Simulation summary

According to DFT (PBEsol), Ge at the (11-21)[1-100] symmetric tilt grain boundary in hcp Ru (one solute atom per 0.84 nm²) (remark: the same calculation in r2SCAN missed its lab check) has a segregation energy at the most stable site, relative to a substitutional site in bulk Ru (negative = favorable segregation) of -0.73 eV.